Calculated properties

| compound | symmetry | method | result |
|---|---|---|---|
| tetragonal ordered CaSe0.75S0.25 | P4/mmm | r2SCAN+rVV10 | linear pressure coefficient of E_g -44.1 meV/GPa; calculated volumetric deformation potential of the energy gap 2.46 eV; calculated dE_g^dir/d ln V 2.46 eV; B 55.8 GPa |
| orthorhombic C4H4N2NiO10V4 | Cmcm | r2SCAN+rVV10 | linear pressure coefficient of E_g -6.6 meV/GPa; calculated volumetric deformation potential of the energy gap 0.44 eV; calculated dE_g^dir/d ln V -0.14 eV; d ln M/d ln V 0.12; B 66.9 GPa |